Simulation summary

Calculations on an O atom (neighbours Ga at 1.90 Å (which has 4 O), Ga at 1.95 Å (4 O), Zn at 2.09 Å (4 O), In at 2.31 Å (4 O); 2.86 Å from the defect) at an O vacancy (charge +2; the missing O was bonded to 1 In and 2 Ga; nearest metals In at 2.1 Å, Ga at 2.6 Å, Ga at 2.6 Å, In at 3.3 Å and Zn at 3.4 Å) in low-density a-InGaZnO4 model with ρ = 5.53 g·cm⁻³ with DFT-r2SCAN (remark: not checked against measurements; a learned potential made the glass; without the cell's charged background, about 0.2 eV higher per unit of positive charge; with the core hole its sign may differ) yield an initial-state O 1s core-level binding energy shift relative to the O average in the defect-free film of 1.58 eV and an initial-state O 1s core-level binding energy shift relative to the same atom in the defect-free structure of 0.43 eV.